DFT-HSE06 gives the point defect Ru_Cu in chalcopyrite CuGaS₂ in I4̄2d, No. 122 (1 in 10) a calculated largest energy gap near the Fermi level of 1.728 eV, a calculated E_LUMO − E_HOMO of 1.728 eV, a total spin magnetic moment of the cell of 3 Bohr magnetons and a largest atomic spin magnetic moment of 2.029 Bohr magnetons. Measurements on undoped CuGaS2 (chalcopyrite, I-42d) find a band gap of 2.4 eV (direct).
DFT-HSE06 predicts that a (101) thin film of TiAg (about 14 Å thick, with Cu for the outermost Ag) has a WF of 4.17 eV.
DFT-r2SCAN gives the (100) face of tetragonal MgLa₂Y in I4̄m2, No. 119 (4.9 Å film) an electronic DOS in a window of about ±0.2 eV centered on the Fermi energy of 1.441 states/eV per atom.
OFR2 gives tetragonal SrMgAg in P4/nmm, No. 129 (remark: doubtful: it includes the strain energy of another functional's geometry) a formation energy of -0.21 eV atom⁻¹.